Formula	Space group	Functional	Remark	Enthalpy of mixing ΔH_mix from the P-31m end members Hf2TiSe6 and Zr2TiSe6 [meV/atom]
HfZrTiSe6	P312	PET-OMAD-S (machine-learned potential)	doubtful: it includes the strain energy of another functional's geometry	0.422